DFT results

As measured, LiNbO3 (R3c) has a band gap of 4.0 eV (trigonal). We ran PBEsol+DMFT on ferroelectric LiNbO3 in R3c and found that its calculated band gap is 4.8 eV.
When monoclinic SnCa2GeSe4 in P2/m is calculated with DFT-HSE06, the transverse speed of sound in a polycrystal is 2.659 km/s and the elastic Debye temperature is 296.7 K.
We ran DFT-PBEsol on cubic GaTa6Sb in Pm-3 and found that its density of states within about 0.2 eV of the Fermi level is 1.179 states/eV per atom.
When cubic CoCaAgH6 in F-43m is calculated with DFT-PBEsol, the mean electron effective mass is 0.70 m_e.